We ran r2SCAN with spin–orbit coupling on RbGa3 intermetallic (space group I-4m2, no. 119) and found that its magnitude of the valence-band spin splitting is 25 meV, its spin splitting of the conduction band is 11 meV and its CB spin-splitting coefficient α is 0.16 eV Å.